orthorhombic VW3 (Immm, No. 71) | r²SCAN+D3(BJ) | cell volume per atom: 15 Å³/atom
orthorhombic Ti2NbAl2 (Amm2, No. 38) | DFT-r2SCAN | cell volume per atom: 17 Å³/atom